Mg9Ni4Al2O16 (P4/mmm) / GGA-PBEsol / mass per unit volume: 4.43 g/cm³
Cu3Rh2Sr (P6/mmm, hexagonal) / GGA-PBEsol / mass per unit volume: 8.43 g/cm³ / DOS at EF: 0.67 per eV per atom